Formula, Space group, Theory, Small-sphere absorption in water over the 400–700 nm range [μm²/μm³], Small-sphere absorption in water over the 700–1350 nm range [μm²/μm³]
Tl₄Se₂S, Cmcm, r²SCAN+rVV10, 9.9, 5.3
Ag3Au3In2, Pmmm, DFT-r2SCAN, 20, 2.3